{"formula": "NaScO2", "sg": "R-3m", "xc": "PBEsol+U", "remark": "doubtful", "hole mass (harmonic mean over directions) [m_e]": 0.897}
{"formula": "GeS2", "sg": "I-42d", "xc": "MS0", "hole mass (harmonic mean over directions) [m_e]": 0.741}
{"formula": "chalcopyrite LiGaTe2", "xc": "DFT (PBEsol)", "hole mass (harmonic mean over directions) [m_e]": 0.332}
{"formula": "Sc2In2GaN5", "sg": "R3m, No. 160", "case": "at 20 GPa", "xc": "DFT (PBEsol)", "remark": "doubtful", "hole mass (harmonic mean over directions) [m_e]": 0.433}